amorphous SiO2 with 4.1 OH per nm², band of the Si-O stretch of OH bonded to Si (mixed with the bend of OH bonded to Si; motion of the slab's own bonds; the highest in wavenumber of 3 such; one mode per cell) at the reacting site before the step O-H* + O-SiMe2(NMe2)* → (O)2SiMe2* + HNMe2 (earlier: SiMe2(NMe2)2 binds at O-H and loses NMe2 as HNMe2), 1.5 nm² cell / DFT-PBEsol (remark: such values missed their lab check in r2SCAN+rVV10; one small patch, and a learned potential made the glass) / ν̃_harm: 1054 cm⁻¹
grain boundary diffusion of In along the Σ5 (210)[001] symmetric tilt grain boundary in fcc Rh / DFT-r2SCAN (remark: this method missed its lab check) / activation energy for migration of the In–vacancy pair on Rh sites along [001]: 1.84 eV / activation energy for migration of the In–vacancy pair on Rh sites along [1-20]: 2.09 eV / Em of the In interstitial/interstitialcy along [001]: 1.53 eV / Em of the In interstitial/interstitialcy along [1-20]: 2.09 eV
clean monoclinic HfO2(-111) surface, one impact of a neutral 25 eV O atom, incident along the normal, on a line that passes 0.80 Å from O 1.2 Å below the top and 1.59 Å from Hf 1.2 Å below the top, slab at 0 K, at the moment of the greatest force on the projectile / r2SCAN+rVV10 on r2SCAN geometries (remark: not checked against measurements; one trajectory, not a mean) / potential energy change ΔE_pot from the resting slab and far-off projectile: 7.43 eV
hexagonal boron nitride, Al_B center, at the measured lattice, charge -1, spin 1/2, about Cs symmetry, nucleus: B with 3 N at 1.49 to 1.50 Å, with the most spin / DD-PBE0 on HSE06 geometries (remark: this charge is never the stable one) / isotropic ¹¹B hyperfine coupling constant: 48.7 MHz / axial part b of the boron-11 hyperfine tensor (where A∥ = a + 2b): 20.7 MHz / ¹¹B quadrupolar coupling constant CQ: 1.46 MHz / N↑ − N↓ in the atom's Voronoi cell: 0.330 electrons
gas-phase reaction between WOCl4 and HF yielding the addition product W(OH)Cl4F / transition-state theory with Eckart tunneling on PW6B95-D3(BJ)//ωB97X-D3(BJ) (remark: not checked against measurements; may be far slower at low pressure) / log10 of the high-pressure-limit rate constant (cm³ molecule⁻¹ s⁻¹) at 100 °C: -23.8 / log10 of the high-pressure-limit rate constant (cm³ molecule⁻¹ s⁻¹) at 200 °C: -21.6 / log10 of the high-pressure-limit rate constant (cm³ molecule⁻¹ s⁻¹) at 300 °C: -20.1 / log10 of the high-pressure-limit rate constant (cm³ molecule⁻¹ s⁻¹) at 400 °C: -19.0
gas-phase dissociative electron attachment e⁻ + Hf(NMe2)3(OSiH3) → Hf(NMe2)2(OSiH3)⁻ + NMe2 / ωB97M-V//ωB97X-D3(BJ) (remark: not checked against measurements) / thermochemical reaction threshold ΔE(0 K): 3.75 eV
amorphous In-Ga-Zn-O (In:Ga:Zn = 1:3:2), O atom (bonded to 2 Ga and 2 Zn; 3.88 Å from the defect) at interstitial H (charge +1; as a hydroxyl; nearest metals Ga at 2.3 Å, Ga at 2.4 Å, Zn at 2.5 Å, Zn at 2.9 Å and Ga at 3.1 Å) / LAK on r2SCAN geometries (remark: such values missed their lab check; a learned potential made the glass; includes a lasting rearrangement of the glass) / C_Q (e²qQ/h) of ¹⁷O: 2.95 MHz
normal spinel magnesium aluminate, Re_Al center / r2SCAN with HSE06 band edges (remark: spin-orbit coupling matters here, and is left out; less sure for a partly filled d or f shell; the host's gap may be too narrow) / (2+/+) thermodynamic transition level above the valence band edge: 1.74 eV / (2+/+) thermodynamic transition level below the conduction band edge: 5.44 eV / (+/0) thermodynamic transition level above the valence band edge: 4.64 eV / (+/0) thermodynamic transition level below the conduction band edge: 2.55 eV / (0/-) thermodynamic transition level above the valence band edge: 5.76 eV / (0/-) thermodynamic transition level below the conduction band edge: 1.42 eV
gaseous GeMe3(Me-amd), name: (N,N'-dimethylacetamidinato)trimethylgermane / binary-encounter-Bethe (BEB) theory on G0W0 levels//ωB97X-D3(BJ) (remark: not checked against measurements) / ionization rate constant Kiz for Maxwellian electrons at Te = 2 eV: 9.8e-16 m³/s / ionization rate constant Kiz for Maxwellian electrons at Te = 3 eV: 6.9e-15 m³/s / ionization rate constant Kiz for Maxwellian electrons at Te = 5 eV: 4.2e-14 m³/s / ionization rate constant Kiz for Maxwellian electrons at Te = 10 eV: 2.1e-13 m³/s
BiSbTe3 (P2/m, #10), Au_i center, an ordered alloy / DFT-HSE06 / distance between Au and its nearest neighbor Te in the +1 charge state: 2.61 angstrom
reaction Ti(CH3)Cp2* → Ti(CH3)(Cp)* + (Cp)* on Si/Ti-terminated C54-TiSi2(131) (axes a < b < c) / harmonic transition-state theory on r2SCAN+rVV10//rev-vdW-DF2 (remark: the same calculation in rev-vdW-DF2 missed its lab check on barriers) / log10 kb (s⁻¹ per site, unit coverages) at 300 °C: -2.4
single boron atom on the (0001) face of rhenium / r2SCAN+rVV10 (remark: this method missed its lab check on barriers) / minimum activation energy for surface diffusion by hopping: 0.515 eV
4H-silicon carbide, C_i-Mg_Si associate, in its lowest form at each charge / DD-r2SCAN (remark: not checked against measurements) / lowest principal value of the elastic dipole tensor for q = -2, EF = E_VBM (positive = expansive): 15.6 eV / intermediate principal value of the elastic dipole tensor (positive = expansive) for charge state -2, Fermi level at the VBM: 29.9 eV / largest elastic dipole eigenvalue at charge -2, Fermi energy at the valence-band maximum (positive if the lattice expands): 35.4 eV
Y-substituted AlN in the layered hexagonal phase, kept flat, with Y at 8.33% cation-site occupancy, clamped to the wurtzite phase's (0001) plane at -1% biaxial strain, one quasi-random Al44Y4N48 cell / DFT (LDA) (remark: not checked against measurements) / total energy difference with respect to the wurtzite-phase film: 454.2 meV per formula unit
a Ga vacancy with added H near the interface of Al2SiO5 on GaN(0001), 3.5 Å into the GaN from interface 1, the Ga face, (0001), of GaN against Al2SiO5 / TASK (remark: one site in one model; shallow levels aren't counted; the defect moves or rebonds away from this site; includes a wider rearrangement of the stack; a more oxidized form may be more stable) / energetically favoured charge state with EF at the top of the GaN valence band: 4 e / stable charge state for the Fermi level at the GaN conduction band minimum: -2 e
amorphous In-Ga-Zn-O (In:Ga:Zn = 3:2:1), O atom (bonded to 3 In and 1 Ga; 3.71 Å from the defect) at an O vacancy holding one H (charge -1; as H on metal; the missing O was bonded to 1 In, 2 Ga and 1 Zn; nearest metals Ga at 1.8 Å, In at 1.9 Å, Ga at 2.3 Å, Zn at 2.3 Å and Ga at 3.5 Å) / DFT-r2SCAN (remark: not checked against measurements; a learned potential made the glass; metals trap two of the electrons, and in HSE06 such forms are almost never as stable as charge +1; without the cell's charged background, about 0.2 eV higher per unit of positive charge; with the core hole its sign may differ) / initial-state O 1s core-level binding energy shift relative to the O average in the defect-free film: 0.01 eV / initial-state oxygen 1s core-electron binding energy minus that of the same atom without the defect: 0.10 eV
bare (110)-oriented tantalum surface, ordered monolayer of the phosphonic acid C10H6F17O3P (R-PO(OH)2 → RPO3* + H2, R = 1H,1H,2H,2H-perfluorodecyl) / optB88-vdW on rev-vdW-DF2 geometries (remark: not checked against measurements; a small difference, which magnifies errors) / energy change per molecule added on taking the packing density from 2.61 to 3.26 per nm² (negative if energy is released): -6.7 eV / energy change per molecule added on taking the packing density from 3.26 to 3.72 per nm² (negative if energy is released): -4.1 eV
MgZnO2 (Pmc21) with Mo on 12.5% of the Zn sites (2.6×10²¹ cm⁻³), ordered alloy, periodic array of neutral dopants, at the undoped r2SCAN lattice, site symmetry m, no spin-orbit coupling / TASK on r2SCAN geometries (remark: not checked against measurements; the host is distorted throughout the cell; another form is close in energy, and other methods may prefer it; the conduction band edge is ill-defined) / doping-induced shift ΔE of the lowest sublevel of the split CB edge for minority-spin electrons: -2.319 eV / spectral weight (SW) of the lowest-energy minority-spin level arising from CBM splitting: 24 % / dopant-induced shift ΔE of the second-lowest sublevel of the minority-spin conduction-band edge: 0.933 eV / spectral weight of the 2nd-lowest sublevel of the split CB edge for minority spin: 25 % / change on doping of the energy of the third-lowest level split off the conduction band edge, minority-spin channel: 1.553 eV / spectral weight of level 3 (third-lowest in energy) of the split conduction band edge, minority spin: 32 %
monoclinic zirconia, Ta_Zr-Ge_Zr associate, in its lowest form at each charge / DFT-HSE06 (remark: its two charges lie on unlike sites or axes; not checked against measurements) / ε(+1/-1) − E_VBM at ΔV/V = -1.5% (hydrostatic): 3.796 eV / ε(+1/-1) − E_VBM at ΔV/V = +1.5% (hydrostatic): 3.591 eV / (+1/-1) charge transition level above the VBM at -2% biaxial strain in the (001) plane: 4.123 eV / (+1/-1) charge transition level above the VBM at +2% biaxial strain in the (001) plane: 3.339 eV / defect level E(+1/-1) − Ev, uniaxially stressed along [100] to -1% strain: 3.762 eV / defect level E(+1/-1) − Ev, uniaxially stressed along [100] to +1% strain: 3.602 eV
La on Si's site with added H near the interface of nitrided SiO2 on the polar faces of 4H-SiC, 2.9 Å into the 4H-SiC from interface 1, the Si face, (0001), of 4H-SiC against nitrided SiO2 / HISS (remark: one site in one model; a broken-symmetry spin state; not checked against measurements) / (+2/+1) charge transition level above the VBM of 4H-SiC: 0.32 eV
F on O's site in amorphous In-Ga oxide (In:Ga = 1:2), mean over sites / DFT-HSE06 (remark: a learned potential made the glass; not checked against measurements; a lower hop is often missed; one hop doesn't show how mobile it is; the sites that gave a value needn't be typical) / minimum single-hop activation energy for F migration, q = +1: 1.73 eV
one Zr atom on free-standing monolayer 1H-MoTe2 with O in place of one Te of the upper face / HSE06+rVV10 on r2SCAN+rVV10 geometries (remark: the same calculation in r2SCAN+rVV10 missed its lab check; at its deepest site the atom has taken the place of one Mo, which it pushed off) / binding energy at the most stable site, relative to the free atom (positive = bound): 7.33 eV / energy at the most stable site relative to an adatom on the pristine sheet: -4.75 eV
AlN (aluminum nitride), Ca_Al-B_Al associate, charge +1, spin 1, about C1 symmetry, nucleus: N with 3 Al at 1.88 to 1.95 Å and 1 Ca at 2.92 Å, with the most spin / PBEsol on HSE06 geometries / ¹⁴N isotropic hyperfine coupling constant: 8.91 MHz / nitrogen-14 anisotropic hyperfine parameter (A∥ − a)/2: 14.8 MHz / quadrupolar coupling constant CQ for nitrogen-14: 4.39 MHz / N↑ − N↓ in the atom's Voronoi cell: 0.690 electrons
atomic H adsorbed on Si-terminated tetragonal MoSi2(112) precovered with 6.5 CH3 per nm², 1.24 nm² cell / optB88-vdW//rev-vdW-DF2 (remark: the same calculation in rev-vdW-DF2 missed its lab check on clean surfaces; the surface itself rearranges; an adsorbed state may be short-lived; the layer has a lower arrangement that the search missed; may include a further rebuilding of the surface) / formation energy referenced to gas-phase H2: -0.35 eV / adsorption energy relative to that on the clean surface (positive = destabilized): 0.18 eV
bare (111)-oriented silver surface, ordered monolayer of the phosphonic acid C11H25O3P (R-PO(OH)2 → RPO3H* + ½ H2, R = undecyl), 4.63 molecules per nm², 1 per cell / rev-vdW-DF2 (remark: this kind of calculation missed its lab check; such changes were mostly too negative) / work function shift ΔΦ on coating: -0.72 eV
aqueous conversion of [Sc(C6H5O7)(OH)(H2O)3]⁻ (distorted capped trigonal prismatic, singlet, ligand bound by 1 alcohol OH and 2 carboxyl O, protonated at coordinated alcohol O) to [Sc(C6H5O7)(OH)(H2O)2]⁻ (octahedral, singlet, ligand bound by 1 alcohol OH and 2 carboxyl O, protonated at coordinated alcohol O), balanced by liquid water; ligand, in any protonation state: citrate / PBE0-D3(BJ)/SMD//B3LYP-D4 with no outer waters (remark: not checked against measurements) / change in standard Gibbs free energy at 25 °C: -18.1 kJ mol⁻¹
SiHF* dissociation to SiF* + H* over Si-terminated HfSi(210) (lattice constants b < c < a) / harmonic transition-state theory on rev-vdW-DF2 (remark: this method missed its lab check on barriers) / 200 °C forward rate constant, log10(k/s⁻¹): 8.4 / 300 °C forward rate constant, log10(k/s⁻¹): 9.3 / 400 °C forward rate constant, log10(k/s⁻¹): 10.0 / log10 kb (s⁻¹ per site, unit coverages) at 300 °C: 11.5
wurtzite ZnO with N replacing O at the 180° domain wall on (21-30), an IDB* with a kink every 2½ cells, whose step moves those kinks, charge -1, one defect per 89 Å² of wall / PBEsol on r2SCAN+rVV10 geometries (remark: not checked against measurements) / domain-wall propagation barrier in the absence of the defect, at equal wall area: 0.482 eV
reaction CoCl2* + Si* → CoCl* + SiCl* on Co/Si-terminated CoSi(100) precovered with 13.7 Si per nm², 1.17 nm² cell / harmonic transition-state theory on optB88-vdW//rev-vdW-DF2 (remark: the same calculation in rev-vdW-DF2 missed its lab check on clean surfaces' barriers; it may split as it lands; the surface itself rearranges; the barrier may be too high, as the path starts above the reactants' lowest state; a lower path, on which other bonds change too, may exist; the path may rise further; the barrier may be too low, as DFT didn't follow the whole path; only an estimate, as no saddle converged) / 200 °C forward rate constant per site at unit coverages, log10(k/s⁻¹): 1.3 / 300 °C forward rate constant per site at unit coverages, log10(k/s⁻¹): 3.4 / 400 °C forward rate constant per site at unit coverages, log10(k/s⁻¹): 4.9
bare (111)-oriented iridium surface, Al atom (bonded to 3 N, and to Ir of the surface) of intact adsorbed Al(NMe2)3, coverage 0.98 per nm² / r2SCAN on r2SCAN+rVV10 geometries / Bader charge on Al in the ground state: 2.35 e / q_Bader(Al) with the core hole (hole charge included): 2.19 e / adsorbate Bader electron gain in the core-hole state (overstates charge transfer): 1.10
polar orthorhombic Hf0.5Zr0.5O2 (space group 29) with cation-site Er at 6.25% and compensating O vacancies on 1.56% of the O sublattice, clamped to the polar phase's (111) plane at 0% biaxial strain, in its own lowest orientation, one quasi-random Hf15Zr15Er2O63 cell / r2SCAN+rVV10 / Er effective coordination number: 6.4 / mean bond length of erbium atoms: 2.248 angstrom / Hf effective coordination number: 6.7 / mean bond length of hafnium atoms: 2.131 angstrom / Zr effective coordination number: 6.6 / mean bond length of zirconium atoms: 2.142 angstrom
SiHCl3* → SiCl3* + H* over Si-terminated tetragonal WSi2(112) in the presence of 4.8 CH3 per nm², 1.24 nm² cell / rev-vdW-DF2 (remark: this method missed its lab check on clean surfaces' barriers; the layer rearranges into a higher form than its reference, and a lower one may exist) / activation energy from the adsorbed reactant: 1.53 eV / transition-state level on the energy profile, with the gas-phase reactant as zero: 1.26 eV